At the transition-state theory with Eckart tunneling on CCSD(T)//ωB97X-D3(BJ) level, gas-phase ligand exchange between Sn(CH3)4 and GeH4 to form SnH(CH3)3 and GeH3CH3 (remark: not checked against measurements; its basis overbinds saddles with such heavy atoms, so the barrier is probably too low) shows a log10(k_∞/cm³ molecule⁻¹ s⁻¹) at 100 °C of -53.0, a log10(k_∞/cm³ molecule⁻¹ s⁻¹) at 200 °C of -44.4, a log10(k_∞/cm³ molecule⁻¹ s⁻¹) at 300 °C of -38.9 and a log10(k_∞/cm³ molecule⁻¹ s⁻¹) at 400 °C of -34.9.

At the transition-state theory with Eckart tunneling on r2SCAN-D4//ωB97X-D3(BJ) level, the gas-phase ligand exchange Ti(CH3)2Cp2 + SiH3N(CH3)2 → Ti(N(CH3)2)(CH3)Cp2 + SiH3CH3 (remark: not checked against measurements) shows a log10(k_∞/cm³ molecule⁻¹ s⁻¹) at 100 °C of -40.8, a log10(k_∞/cm³ molecule⁻¹ s⁻¹) at 200 °C of -36.0, a log10(k_∞/cm³ molecule⁻¹ s⁻¹) at 300 °C of -32.8 and a log10(k_∞/cm³ molecule⁻¹ s⁻¹) at 400 °C of -30.6.

At the transition-state theory with Eckart tunneling on ωB97M-V//ωB97X-D3(BJ) level, the gas-phase protolysis SiHCl2CH3 + HCl → SiHCl3 + CH4 (remark: this method missed its lab check on rates) shows a log10(k_∞/cm³ molecule⁻¹ s⁻¹) at 100 °C of -39.6, a log10(k_∞/cm³ molecule⁻¹ s⁻¹) at 200 °C of -34.0, a log10(k_∞/cm³ molecule⁻¹ s⁻¹) at 300 °C of -30.4 and a log10(k_∞/cm³ molecule⁻¹ s⁻¹) at 400 °C of -27.8.

According to transition-state theory with Eckart tunneling on ωB97M-V//ωB97X-D3(BJ), the gas-phase oxidative addition of N2H4 to MoI4 to form Mo(NH2)2I4 (remark: this method missed its lab check on rates; a lower saddle may exist; needs a change of spin, so may be far slower; may be far slower at low pressure; a path in another spin may be far faster) has a triplet-channel log₁₀[k_∞(100 °C)/(cm³ molecule⁻¹ s⁻¹)] of -25.8, a triplet-channel log₁₀[k_∞(200 °C)/(cm³ molecule⁻¹ s⁻¹)] of -23.4, a triplet-channel log₁₀[k_∞(300 °C)/(cm³ molecule⁻¹ s⁻¹)] of -21.7 and a triplet-channel log₁₀[k_∞(400 °C)/(cm³ molecule⁻¹ s⁻¹)] of -20.5.